1. Al2O6PbZr(11-20) surface (P-3m1, #164), d_slab = 6.9 Å: r2SCAN electron affinity 2.91 eV
2. CaF4Mg(001) surface (C2/c, #15), d_slab = 7.8 Å: r2SCAN+D4 electron affinity 0.94 eV
3. ordered Cd0.4Zn0.6S0.2Te0.8(11-20) surface (R3m, #160), d_slab = 4.3 Å: r2SCAN electron affinity 3.07 eV
4. As2Ga3P, (010)-cut slab, ~10 Å slab cut parallel to {10-10} of the hexagonal parent structure, with Sb occupying the outermost As sites: optB86b-vdW electron affinity 4.02 eV
5. ClCoF, nanosheet: r2SCAN (remark: doubtful: it relaxed to a cell whose proportions differ from the given one's by over 8%) electron affinity 5.04 eV
6. Pt2SSe5V (Cm, #8), nanosheet, 1-layer slab: r2SCAN (remark: doubtful) electron affinity 5.01 eV
7. AsHLi2Sr(100) surface (Cmcm, #63), d_slab = 6.3 Å: LDA electron affinity 2.78 eV
8. F2O6P2Te (P-3, #147), nanosheet, number of layers: 2: N12-SX electron affinity 2.73 eV
9. Ge (P42/mnm), (110) surface, 9.2 Å film, hydrogen-capped: LDA electron affinity 3.74 eV
10. Ag2GeHgS2Se2(110) surface (Fmm2, #42), d_slab = 14.4 Å: r2SCAN electron affinity 5.37 eV
11. CdBr2 (R-3m), sheet, 3 layers: optB86b-vdW electron affinity 4.45 eV
12. As2CdSr2(100) surface (Cmc21, #36), d_slab = 4.4 Å: PBEsol electron affinity 2.87 eV
13. ordered In0.2Al0.8P0.2Sb0.8(100) surface (I-4, #82), d_slab = 14.4 Å: HSEsol electron affinity 4.41 eV
14. lithium oxide(001) surface (P42/mnm, #136), d_slab = 9.2 Å: r2SCAN+D4 electron affinity 1.42 eV
15. Li2TiN2 (P-3m1), (11-20) surface, 4.6 Å film: HSE12s electron affinity 2.20 eV
16. Cu2GeS3 (Imm2), (100) surface, 7.5 Å film: r2SCAN electron affinity 4.96 eV